| compound | space group | case | theory | remark | calculated least direct gap [eV] | observed |
|---|---|---|---|---|---|---|
| wurtz-stannite Li₂CdGeS₄ | - | with r2SCAN cell and atomic positions | G0W0 from r²SCAN, plus r²SCAN's shift by spin-orbit coupling | - | 4.08 | optical gap 3.15 eV (powder, direct, diffuse reflectance) |
| NaIn(TeO₃)₂ | #61 | with r2SCAN cell and atomic positions | B3LYP | - | 4.77 | - |
| weissbergite (TlSbS₂) | - | lattice parameters and atomic positions from r2SCAN+rVV10 | G0W0 from PBE | - | 2.03 | smallest direct gap 1.69 eV (300 K, reflectivity) |
| BaSm₂ZnO₅ | #62 | - | B3LYP | 4f levels left out | 4.97 | - |